First-principles data

Task: estimate the DFT (r2SCAN) result for an In atom (bonded to 6 O; 3.66 Å from the defect) at an O vacancy (charge 0; the missing O was bonded to 2 In and 2 Zn; nearest metals Zn at 1.7 Å, In at 1.8 Å, In at 2.1 Å, Zn at 2.9 Å and Zn at 3.5 Å) in amorphous In-Zn oxide (In:Zn = 1:2) (remark: not checked against measurements; a learned potential made the glass; it may ionize in a larger cell; with the core hole its sign may differ).
Answer: initial-state ΔBE(In 1s) vs. the In mean in the defect-free film -0.04 eV and initial-state chemical shift of the In 1s XPS binding energy from the same atom's defect-free value 0.01 eV

Task: estimate the DFT (r2SCAN) result for an In atom (bonded to 5 O; to 6 O without the defect; 3.91 Å from the defect) at interstitial H (charge -1; as a hydroxyl; nearest metals Zn at 2.4 Å, Zn at 2.5 Å, In at 2.5 Å, Zn at 2.5 Å and In at 2.9 Å) in a-InGaZnO (In:Ga:Zn = 5:1:6) (remark: not checked against measurements; a learned potential made the glass; metals trap two of the electrons, and in HSE06 such forms are almost never as stable as charge +1; includes a lasting rearrangement of the glass; without the cell's charged background, about 0.2 eV higher per unit of positive charge; with the core hole its sign may differ).
Answer: initial-state ΔBE(In 1s) vs. the In mean in the defect-free film 0.23 eV and initial-state chemical shift of the In 1s XPS binding energy from the same atom's defect-free value -0.23 eV

Task: estimate the DFT (r2SCAN) result for an In atom (bonded to 6 O; 3.84 Å from the defect) at interstitial H (charge +1; as a hydroxyl; nearest metals In at 2.6 Å, In at 2.7 Å, In at 2.7 Å, Ga at 2.9 Å and In at 3.0 Å) in amorphous In-Ga-Zn oxide (In:Ga:Zn = 10:1:1) (remark: not checked against measurements; a learned potential made the glass; without the cell's charged background, about 0.2 eV higher per unit of positive charge; with the core hole its sign may differ).
Answer: initial-state ΔBE(In 1s) vs. the In mean in the defect-free film 0.10 eV and initial-state chemical shift of the In 1s XPS binding energy from the same atom's defect-free value -0.01 eV

Task: estimate the DFT (r2SCAN) result for an In atom (with a share of the trapped electrons; neighbours O at 2.16, 2.30, 2.33 and 2.42 Å; nearest metal Zn at 2.66 Å; 3.46 Å from the defect) at interstitial H (charge -1; as a hydroxyl; nearest metals Zn at 2.3 Å, Zn at 2.6 Å, Zn at 2.6 Å, In at 2.7 Å and Zn at 2.9 Å) in amorphous InGaZnO4 (cooled at 3 K/ps) (remark: not checked against measurements; a learned potential made the glass; metals trap two of the electrons, and in HSE06 such forms are almost never as stable as charge +1; includes a lasting rearrangement of the glass; without the cell's charged background, about 0.2 eV higher per unit of positive charge; with the core hole its sign may differ).
Answer: initial-state ΔBE(In 1s) vs. the In mean in the defect-free film 0.47 eV and initial-state chemical shift of the In 1s XPS binding energy from the same atom's defect-free value 0.73 eV

Task: estimate the DFT (r2SCAN) result for an In atom (neighbours O at 2.14, 2.19, 2.21 and 2.27 Å; H at 1.84 Å; nearest metal Ga at 3.13 Å; 1.84 Å from the defect) at an O vacancy holding one H (charge +1; as H on metal; the missing O was bonded to 2 In, 1 Ga and 1 Zn; nearest metals In at 2.1 Å, In at 2.3 Å, Ga at 2.3 Å, Zn at 3.0 Å and Zn at 3.4 Å) in a-InGaZnO (In:Ga:Zn = 2:1:3) (remark: not checked against measurements; a learned potential made the glass; without the cell's charged background, about 0.2 eV higher per unit of positive charge; with the core hole its sign may differ).
Answer: initial-state ΔBE(In 1s) vs. the In mean in the defect-free film 0.41 eV and initial-state chemical shift of the In 1s XPS binding energy from the same atom's defect-free value 0.10 eV

Task: estimate the DFT (r2SCAN) result for an In atom (bonded to 5 O; 3.84 Å from the defect) at interstitial H (charge +1; as a hydroxyl; nearest metals In at 2.4 Å, In at 2.8 Å, Zn at 2.8 Å, In at 2.8 Å and In at 2.9 Å) in amorphous In-Ga-Zn oxide (In:Ga:Zn = 3:1:1) (remark: not checked against measurements; a learned potential made the glass; without the cell's charged background, about 0.2 eV higher per unit of positive charge; with the core hole its sign may differ).
Answer: initial-state ΔBE(In 1s) vs. the In mean in the defect-free film -0.05 eV and initial-state chemical shift of the In 1s XPS binding energy from the same atom's defect-free value -0.02 eV

Task: estimate the DFT (r2SCAN) result for an In atom (bonded to 5 O; 2.32 Å from the defect) at an O vacancy (charge +2; the missing O was bonded to 3 In; nearest metals In at 2.1 Å, In at 2.3 Å, In at 2.9 Å, Zn at 2.9 Å and Zn at 3.1 Å) in amorphous In-Zn-O with In:Zn = 1:5 (remark: not checked against measurements; a learned potential made the glass; includes a lasting rearrangement of the glass; without the cell's charged background, about 0.2 eV higher per unit of positive charge; with the core hole its sign may differ).
Answer: initial-state ΔBE(In 1s) vs. the In mean in the defect-free film -0.39 eV and initial-state chemical shift of the In 1s XPS binding energy from the same atom's defect-free value -0.27 eV

Task: estimate the DFT (r2SCAN) result for an In atom (bonded to 5 O; 3.92 Å from the defect) at an O vacancy holding two H (charge 0; as two H on metals; the missing O was bonded to 2 In and 2 Ga; nearest metals Ga at 2.1 Å, In at 2.1 Å, Ga at 2.2 Å, In at 2.5 Å and Ga at 3.3 Å) in amorphous In-Ga-O with In:Ga = 3:1 (remark: not checked against measurements; a learned potential made the glass; with the core hole its sign may differ).
Answer: initial-state ΔBE(In 1s) vs. the In mean in the defect-free film 0.15 eV and initial-state chemical shift of the In 1s XPS binding energy from the same atom's defect-free value -0.05 eV

Task: estimate the DFT (r2SCAN) result for an In atom (bonded to 6 O; 3.77 Å from the defect) (the higher in shift of 2 such) at an O vacancy (charge +2; the missing O was bonded to 2 In, 1 Ga and 1 Zn; nearest metals Ga at 2.3 Å, In at 2.3 Å, In at 2.5 Å, Zn at 2.7 Å and In at 3.6 Å) in a-InGaZnO (In:Ga:Zn = 4:1:1) (remark: not checked against measurements; a learned potential made the glass; includes a lasting rearrangement of the glass; without the cell's charged background, about 0.2 eV higher per unit of positive charge; with the core hole its sign may differ).
Answer: initial-state ΔBE(In 1s) vs. the In mean in the defect-free film 0.35 eV and initial-state chemical shift of the In 1s XPS binding energy from the same atom's defect-free value 0.06 eV

Q: What does DFT (r2SCAN) give for an In atom (bonded to 5 O; 2.66 Å from the defect) at an O vacancy holding two H (charge 0; as two H on metals; the missing O was bonded to 4 In; nearest metals In at 2.1 Å, In at 2.2 Å, In at 2.7 Å, In at 3.0 Å and In at 3.5 Å) in amorphous In-Zn oxide (In:Zn = 2:1) (remark: not checked against measurements; a learned potential made the glass; the structure isn't a minimum in HSE06; with the core hole its sign may differ)?
A: The initial-state ΔBE(In 1s) vs. the In mean in the defect-free film is 0.34 eV and the initial-state chemical shift of the In 1s XPS binding energy from the same atom's defect-free value is 0.39 eV.

Q: What does DFT (r2SCAN) give for an In atom (bonded to 6 O; 3.79 Å from the defect) at an O vacancy holding two H (charge 0; as two H on metals; the missing O was bonded to 4 In; nearest metals In at 2.0 Å, In at 2.2 Å, In at 2.3 Å, In at 2.6 Å and In at 3.7 Å) in amorphous form of In2O3 (remark: not checked against measurements; a learned potential made the glass; with the core hole its sign may differ)?
A: The initial-state ΔBE(In 1s) vs. the In mean in the defect-free film is 0.02 eV and the initial-state chemical shift of the In 1s XPS binding energy from the same atom's defect-free value is 0.03 eV.

Q: What does DFT (r2SCAN) give for an In atom (bonded to 4 O and 1 H; to 5 O without the defect; 2.20 Å from the defect) at an O vacancy holding one H (charge +1; as H on metal; the missing O was bonded to 1 In and 3 Zn; nearest metals Zn at 1.7 Å, Zn at 1.9 Å, In at 2.2 Å, Zn at 2.5 Å and Ga at 3.6 Å) in a-InGaZnO (In:Ga:Zn = 1:1:4) (remark: not checked against measurements; a learned potential made the glass; without the cell's charged background, about 0.2 eV higher per unit of positive charge; with the core hole its sign may differ)?
A: The initial-state ΔBE(In 1s) vs. the In mean in the defect-free film is 0.25 eV and the initial-state chemical shift of the In 1s XPS binding energy from the same atom's defect-free value is 0.67 eV.